DFT results

YSc₂N₃ (P3̄m1, no. 164), neutral yttrium vacancy (V_Y), 36-atom supercell, referenced to the pure elements | DFT (PBEsol) | ΔEf: 8.66 eV
Y₂CN₃Br (Cmmm, no. 65), oxygen replacing nitrogen (O_N) (next to 4 Y), site fraction 1/12 | MACE-MPA-0 (machine-learned potential) | substitutional energy: -3.77 eV
HfOTe(112̄0) surface (P3m1, no. 156), slab thickness = 7.1 Å | DFT (PBEsol) | VBM depth below vacuum: 5.70 eV
Si₃GeO₈ (C2, no. 5) | DFT (PBEsol) | volumetric mass density: 2.668 g/cm³ | nearest-neighbor distance averaged over all atoms: 1.633 Å | unit-cell edge length a: 7.115 Å | cell length b: 7.110 Å | c lattice constant: 7.011 Å | conventional unit-cell parameter β: 90.26 °
BiSbSe₂Te (P2/m, no. 10), two-dimensional (2D) nanosheet, 2-layer | PBE+D3(BJ) | electron affinity (EA): 4.73 eV
M'-yttrium tantalate, neutral yttrium vacancy (V_Y), 24 atoms/cell | DFT (PBE) | avg. 1NN radial relaxation around the defect (+ outward, − inward): 0.159 Å | maximum host-atom displacement Δr_max: 0.291 Å
ScGaAlN3 (Imm2), (010) surface, 6.6 Å film | optB88-vdW | electron affinity (EA): 2.75 eV
Th₂SiGeO₈ (I4̄m2, no. 119) | DFT (PBEsol) | compression modulus: 170 GPa
Y2CoGa8 (Cmmm) | DFT-LDA | unit-cell edge length a: 5.825 Å | cell length b: 5.840 Å | c lattice constant: 10.85 Å
Al₈Se₇S (P3m1, no. 156), tellurium replacing selenium (Te_Se) (site 4 of 7), site fraction 1/28 | rSCAN (remark: doubtful: it includes the strain energy of another functional's geometry) | substitutional energy: 0.98 eV
Mg₅ZnO₆ (Cmmm, no. 65), neutral magnesium vacancy (V_Mg) (site 3 of 3), 24 atoms/cell | DFT (PBEsol) (remark: doubtful: the moment doesn't fit the electron count, so bands are partly filled on this k-mesh) | calculated largest eigenvalue gap in the neighborhood of the Fermi level: 3.254 eV | calculated energy gap between occupied and unoccupied states: 0.000 eV
FeNi₃ZnAl₃(110) surface (P4mm, no. 99), slab thickness = 8.3 Å | DFT (PBE) | nearest-neighbor distance averaged over all atoms: 2.461 Å | height difference between the highest and lowest nuclei in the film: 6.496 Å | closest atom–atom distance: 2.386 Å